Computed values

Crystal	Symmetry	Theory	Formation energy [eV/atom]
Ta4CuS8	F-43m, #216	r²SCAN	-1.09
Ir4RuCr3	Pmma, #51	r²SCAN	-0.23